RPBE gives an Os adatom on Ni(100) an energy change on exchange with a surface atom of -0.834 eV. r2SCAN+rVV10 predicts that an isolated Al adatom on strained Ag(111) (in-plane εxx = εyy = −3%) has an energy change on exchange with a surface atom of -0.418 eV.